## In$_6$SbAs$_2$P$_3$ in P31m
WC results
atomic volume: 28.1 Å³ per atom